DFT results

With r2SCAN+rVV10 with HSE06 band edges, we obtain for Pt(111) on LiF(110) (rock salt structure) an electron Schottky barrier of 7.39 eV.

With r2SCAN+rVV10 with HSE06 band edges, we obtain for Sn(100) on BaO(110) (rock salt structure) an electron Schottky barrier of 0.52 eV.

With r2SCAN with HSE06 band edges, we obtain for a PtTe/AlGaN₂(0001) stack (remark: this method failed its lab check) an electron Schottky barrier of 1.18 eV and a hole Schottky barrier of 3.01 eV.

Calculations on a MoN/GaN(000-1) stack with r2SCAN with HSE06 band edges (remark: this method failed its lab check) yield an electron Schottky barrier of 1.38 eV and a hole Schottky barrier of 1.77 eV.

With r2SCAN with HSE06 band edges, we obtain for Ta2AlC on Si(110) (remark: this method failed its lab check) an electron Schottky barrier of 0.23 eV and a hole Schottky barrier of 0.89 eV.

Calculations on hexagonal C(0001)/rhombohedral AlF₃(0001) with r2SCAN+rVV10 with HSE06 band edges (remark: this method failed a lab check: a barrier's change between two metals on one substrate) yield an electron Schottky barrier of 0.53 eV and a hole Schottky barrier of 10.220 eV.

With r2SCAN with HSE06 band edges, we obtain for an Er₃Si₅/4H-SiC(000-1) stack (remark: this method failed its lab check; 4f levels left out) an electron Schottky barrier of 2.05 eV and a hole Schottky barrier of 1.08 eV.

Calculations on Fd-3m LaRu2(111) on R-3c Al2O3(0001) with r2SCAN+rVV10 with HSE06 band edges (remark: this method failed a lab check: a barrier's change between two metals on one substrate) yield an electron Schottky barrier of 3.70 eV and a hole Schottky barrier of 4.50 eV.

With r2SCAN+rVV10 with HSE06 band edges, we obtain for Fm-3m Co(110) on P21/m HfS3(001) (remark: this method failed a lab check: a barrier's change between two metals on one substrate) an electron Schottky barrier of 0.26 eV and a hole Schottky barrier of 1.68 eV.

With r2SCAN with HSE06 band edges, we obtain for Zr2Pd on Si(110) (remark: this method failed its lab check) an electron Schottky barrier of 0.39 eV and a hole Schottky barrier of 0.72 eV.

Calculations on a Ni₂In/AlGaN₂(0001) stack with r2SCAN with HSE06 band edges (remark: this method failed its lab check) yield an electron Schottky barrier of 1.07 eV and a hole Schottky barrier of 3.11 eV.

With r2SCAN with HSE06 band edges, we obtain for a TaB/InP(110) stack (remark: this method failed its lab check) an electron Schottky barrier of 0.35 eV and a hole Schottky barrier of 0.99 eV.

Calculations on P63mc MoN(10-10) on P63/mmc LaSeF(10-10) with r2SCAN+rVV10 with HSE06 band edges (remark: this method failed a lab check: a barrier's change between two metals on one substrate) yield an electron Schottky barrier of 0.68 eV and a hole Schottky barrier of 1.77 eV.

With r2SCAN with hybrid band edges, we obtain for the amorphous Al₀.₉Ta₀.₁O₁.₆/single-layer MoS₂ heterojunction (remark: a learned potential made the glass; this method failed its lab check) a CBO (Al₀.₉Ta₀.₁O₁.₆ minus MoS₂) of 2.095 eV and a VBO (barrier for holes from MoS₂ into Al₀.₉Ta₀.₁O₁.₆) of 2.972 eV.

With r2SCAN+rVV10 with HSE06 band edges, we obtain for cubic Ag(110)/orthorhombic RuAl₂(001) (remark: this method failed a lab check: a barrier's change between two metals on one substrate) an electron Schottky barrier of 0.83 eV and a hole Schottky barrier of -0.24 eV.

Calculations on a NiGe/Cd₂SeTe(001) stack with r2SCAN with HSE06 band edges (remark: this method failed a lab check: a barrier's change between two contacts on one III–V crystal; this method failed a lab check: a barrier's change between two nitrides or other such compounds on Si or Ge) yield an electron Schottky barrier of 0.12 eV and a hole Schottky barrier of 0.97 eV.